First-principles data

PBEsol+DMFT at 600 K, paramagnetic run on Ba2MnSbO6 (space group R-3m), double counting: following, kelvin: 600 finished: DMFT long-time local moment along one axis in the paramagnetic state, maximum over sites = 4.8 Bohr magnetons, highest DMFT-calculated instantaneous local moment along the quantization axis = 4.80 Bohr magnetons
PBEsol+DMFT at 600 K with a fixed double counting, paramagnetic run on Mn5O8 (space group R-3), double counting: fixed, kelvin: 600 finished: DMFT long-time local moment along one axis in the paramagnetic state, maximum over sites = 3.9 Bohr magnetons, highest DMFT-calculated instantaneous local moment along the quantization axis = 3.98 Bohr magnetons
PBEsol+DMFT at 600 K, paramagnetic run on NaMnCl3 (space group R-3), double counting: following, kelvin: 600 finished: DMFT long-time local moment along one axis in the paramagnetic state, maximum over sites = 4.9 Bohr magnetons
PBEsol+DMFT at 600 K with a fixed double counting, paramagnetic run on tolbachite (CuCl2) (space group C2/m), double counting: fixed, kelvin: 600 finished: DMFT long-time local moment along one axis in the paramagnetic state, maximum over sites = 0.5 Bohr magnetons, highest DMFT-calculated instantaneous local moment along the quantization axis = 0.74 Bohr magnetons
PBEsol+DMFT at 600 K with a fixed double counting, paramagnetic run on double perovskite La2CoRuO6, double counting: fixed, kelvin: 600 finished: DMFT long-time local moment along one axis in the paramagnetic state, maximum over sites = 2.7 Bohr magnetons, highest DMFT-calculated instantaneous local moment along the quantization axis = 2.79 Bohr magnetons
PBEsol+DMFT at 600 K, paramagnetic run on HgBeCrF4 (space group P4/n), double counting: following, kelvin: 600 finished: DMFT long-time local moment along one axis in the paramagnetic state, maximum over sites = 3.8 Bohr magnetons, highest DMFT-calculated instantaneous local moment along the quantization axis = 3.87 Bohr magnetons
PBEsol+DMFT at 600 K, paramagnetic run on LiCoBO3 (space group P-1), kelvin: 600 finished: DMFT long-time local moment along one axis in the paramagnetic state, maximum over sites = 2.9 Bohr magnetons, highest DMFT-calculated instantaneous local moment along the quantization axis = 2.90 Bohr magnetons